{"compound": "AuMg₂Ba", "system": "(001)-oriented slab, about 13 Å thick (on the ordered crystal's own axes), with Li for the outermost Mg", "method": "rev-vdW-DF2", "workfunction [eV]": 2.97}
{"compound": "Rh₅V₃", "space_group": "Amm2, orthorhombic", "system": "neutral vacancy on the Rh sublattice (site 1 of 3), 32-atom cell, Rh-rich", "method": "HSE06", "remark": "doubtful: it includes the strain energy of another functional's geometry", "formation energy [eV]": -0.06}
{"compound": "Ga₂InPd₈(0 0 1) surface", "space_group": "Immm, orthorhombic", "system": "6.1 Å film", "method": "HSEsol", "electronic DOS in a window of about ±0.2 eV centered on the Fermi energy [states/eV per atom]": 0.294}
{"compound": "yttrium nickelate", "space_group": "R3̄c, rhombohedral", "method": "HSE12s", "max. atomic spin moment ms [μB]": 1.360, "lab value": "YNiO3 (monoclinic perovskite, P21/c): ordered moment = 1.4 μB (for Ni, Ni2+ site of charge-disproportionated structure)"}
{"compound": "AgPd₂Sr₅", "space_group": "Fmmm, orthorhombic", "system": "neutral vacancy on the Ag sublattice, 32-atom cell, from the pure elements", "method": "r²SCAN", "formation energy [eV]": 0.89}
{"compound": "Al₃PdCa₃Ge₂(101̄0) surface", "space_group": "P6̄2m, hexagonal", "system": "18.0 Å film", "method": "HSE06", "calculated energy gap [eV]": 0.00}
{"compound": "GaZn₈Ag₂(1 0 0) surface", "space_group": "C2/m, monoclinic", "system": "13.4 Å film", "method": "PET-OMat-S (machine-learned potential)", "γ_surf [J m⁻²]": 0.84}
{"compound": "Ir₂Ca₃Si₄", "space_group": "C2/m, monoclinic", "system": "Na substituting for Ca (8-fold site), 1 in 9", "method": "HSE06", "energy of substitution [eV]": 1.26}
{"compound": "Hf2VRh5", "space_group": "Pbam", "system": "Zr substituting for Hf, 1 in 8", "method": "r²SCAN", "electronic DOS in a window of about ±0.4 eV centered on the Fermi energy [states/eV per atom]": 0.655}
{"compound": "VNbO₅", "space_group": "Pnma, orthorhombic", "system": "Ru substituting for vanadium, 1 in 4", "method": "r²SCAN", "net spin magnetisation per cell [μB]": 1, "max. atomic spin moment ms [μB]": 0.456}
{"compound": "Sc4BiTe3", "space_group": "Pmm2", "method": "r²SCAN", "electronic DOS in a window of about ±0.4 eV centered on the Fermi energy [states/eV per atom]": 0.603}
{"compound": "PbIn₂CaBr₆", "space_group": "R3, rhombohedral", "system": "neutral Ca-on-In antisite (site 1 of 2), 30-atom cell", "method": "r²SCAN", "mean outward NN displacement Δr around the defect [Å]": -0.362, "maximum displacement of a host atom from its unrelaxed position [Å]": 0.958}
{"compound": "MoNbV₂S₈", "space_group": "Imm2, orthorhombic", "system": "Hf substituting for vanadium, 1 in 4", "method": "PET-OMat-S (machine-learned potential)", "remark": "doubtful: it includes the strain energy of another functional's geometry", "energy of substitution [eV]": -0.92}
{"compound": "Sn₄ZrHfBa₂O₁₄", "space_group": "C2, monoclinic", "method": "r²SCAN", "ΔE_mix vs. C2 BaZrSn₂O₇ and C2 BaHfSn₂O₇ [meV/atom]": 0.180}
{"compound": "wolframite InTaO4", "space_group": "P2/c", "system": "Zn substituting for Ta, 1 in 4", "method": "HSE06", "calculated largest spacing between adjacent energy levels near the Fermi level [eV]": 2.767, "calculated highest occupied to lowest unoccupied eigenvalue gap [eV]": 0.638, "net spin magnetisation per cell [μB]": 3, "max. atomic spin moment ms [μB]": 0.873}
{"compound": "IrFeTi₂", "space_group": "Fm3̄m, cubic", "system": "neutral O in an interstitial position, 32-atom cell, from the pure elements", "method": "GGA-PBEsol", "formation energy [eV]": -2.54}
{"compound": "NiAg₂O₂", "space_group": "R3̄m, rhombohedral", "system": "N substituting for O, 7.14% N", "method": "WC", "remark": "doubtful", "spin polarisation near the Fermi level [%]": 19.15, "net spin magnetisation per cell [μB]": 1.849}
{"compound": "Cu₄Ac₄O₄SeS₃", "space_group": "I4mm, tetragonal", "method": "r²SCAN", "volume [Å^3/atom]": 18.5}
{"compound": "AuAgCa₂As₂", "space_group": "P6̄m2, hexagonal", "method": "GGA-PBEsol", "electronic DOS in a window of about ±0.2 eV centered on the Fermi energy [states/eV per atom]": 0.055, "modulus of rigidity (Hill average) [GPa]": 33.27, "E_VRH [GPa]": 85.37, "C11 [GPa]": 155.1, "C12 [GPa]": 81.49, "C13 [GPa]": 28.06}
{"compound": "BiPbO₂F", "space_group": "P2₁/m, monoclinic", "method": "r²SCAN", "conduction-band effective mass [m0]": 0.57}
{"compound": "MgCoGe", "space_group": "P4/nmm", "system": "Rh substituting for Co, 1 in 8", "method": "MS-PBEl", "remark": "doubtful: it includes the strain energy of another functional's geometry", "energy of substitution [eV]": -0.78}
{"compound": "RhZnF₆(101̄0) surface", "space_group": "R3̄, rhombohedral", "system": "4.3 Å film", "method": "r²SCAN", "γ_surf [J m⁻²]": 0.62}
{"compound": "ordered In₀.₅Ga₀.₅As(112̄0) surface", "space_group": "R3̄m, rhombohedral", "system": "3.9 Å film", "method": "HSE06", "calculated energy gap [eV]": 0.00, "lab value": "bulk In0.5Ga0.5As (alloy, F-43m): band gap = 0.81 eV"}
{"compound": "Ca4Al2N", "space_group": "I41/amd", "system": "(110) surface, 8.5 Å film", "method": "HSE06", "remark": "doubtful: it includes the strain energy of another functional's geometry", "γ_surf [J m⁻²]": 0.93}